Calculated properties

O vacancy with 2 added H atoms near the amorphous Al2O3/amorphous InGaZn4O7 interface (z = 1.9 Å into amorphous Al2O3, with z = 0 at interface 1) was studied in HISS (remark: one site in one model; a lower structure may be missing; the passivant doesn't stay bonded at the defect; its depth differs with its charge; not checked against measurements), where its E_reaction (passivation, H2 reservoir) at EF = E_midgap of amorphous InGaZn4O7, negative for exothermic equals -2.24 eV.
Within B2GP-PLYP-D3(BJ)//ωB97X-D3(BJ), the gas-phase dissociative electron attachment e⁻ + TiCl(OH) → TiCl + OH⁻ (remark: not checked against measurements) is found to have a minimum energy thermochemically required for the reaction at 0 K of 3.61 eV.
Within B2GP-PLYP-D3(BJ)//ωB97X-D3(BJ), the gas-phase ion-pair formation e⁻ + CoCl2(tmeda) → CoCl2⁻ + tmeda⁺ + e⁻ (tmeda: tetramethylethylenediamine) (remark: not checked against measurements; spin-contaminated) is found to have a minimum energy thermochemically required for the reaction at 0 K of 6.67 eV.
Within r2SCAN+rVV10//rev-vdW-DF2, atomic N adsorbed on Ir(111) precovered with 13.6 F per nm² (1.03 nm² cell) (remark: the same calculation in rev-vdW-DF2 missed its lab check on clean surfaces) is found to have a formation energy referenced to gas-phase NH3 and H2 of 1.72 eV and a change in E_ads with respect to the pristine surface (positive = less strongly bound) of 1.20 eV.
Within r2SCAN-D4/SMD//B3LYP-D4, silicon oxidation by aqueous H2O2 in the cluster approximation (Si-Si bond of Si(SiH3)2F-SiH3) (3 additional explicit water molecules, 1 M etchant, stepwise oxidation) (remark: this method missed its lab check) is found to have an activation free energy at 25 °C (largest rise from the reactants or any earlier minimum) of 41.5 kJ/mol and a log10 of the reaction rate per bond in 1/s from the Eyring equation at 25 °C with 1 M etchant of 5.5.
An N atom (in C2H6N; bonded to 2 C, and to 2 Ru of the surface) of the adsorbed product of the step SiMe3(NMe2) → SiMe3* + NMe2* on bare Ru(0001) (coverage 0.99 per nm²) was studied in r2SCAN ΔSCF on r2SCAN+rVV10 geometries (remark: its lab check passed, but had no case like this; the product may have lower forms), where its N 1s XPS peak position on a Fermi-referenced binding-energy scale calibrated with one measured line equals 398.38 eV.
Within binary-encounter-Bethe (BEB) theory on Hartree-Fock orbitals with an ωB97M-V threshold, gaseous BH2(SiH3) (name: (silyl)borane) (remark: not checked against measurements) is found to have an electron-impact ionisation rate coefficient for Maxwellian electrons at kT = 2 eV of 1.4e-16 m³/s, an electron-impact ionisation rate coefficient for Maxwellian electrons at kT = 3 eV of 1.4e-15 m³/s, an electron-impact ionisation rate coefficient for Maxwellian electrons at kT = 5 eV of 1e-14 m³/s and an electron-impact ionisation rate coefficient for Maxwellian electrons at kT = 10 eV of 5.4e-14 m³/s.
Within RPBE//rev-vdW-DF2, bond scission in Mo(NH)(OH)Cl2* to give Mo(OH)Cl2* and NH* on a β-Mo2N(001) slab terminated by Mo and N atoms (remark: the program warned about an electronic state) is found to have a reaction barrier measured from the adsorbed reactant of 1.48 eV.